harmonic transition-state theory on optB88-vdW//rev-vdW-DF2 predicts that the step in which adsorbed CHCHCHCHC and adsorbed O react to give adsorbed CHCCHCHC and adsorbed OH on Ru(10-11) (remark: the same calculation in rev-vdW-DF2 missed its lab check on barriers) has a log10(kf/s⁻¹) at 200 °C, per site at unit coverages of -3.6, a log10(kf/s⁻¹) at 300 °C, per site at unit coverages of -0.6, a log10(kf/s⁻¹) at 400 °C, per site at unit coverages of 1.5 and a log10 of the backward rate constant in site⁻¹ s⁻¹ at 300 °C and unit coverages of 3.1. harmonic transition-state theory on RPBE//rev-vdW-DF2 gives the reaction SiH3* → SiH2* + H* on Ni/Si-terminated NiSi(111) a log10(k1/s⁻¹), forward step, T = 200 °C of 7.4, a log10(k1/s⁻¹), forward step, T = 300 °C of 8.2, a log10(k1/s⁻¹), forward step, T = 400 °C of 8.8 and a log10 of the backward rate constant in site⁻¹ s⁻¹ at 300 °C and unit coverages of 5.5.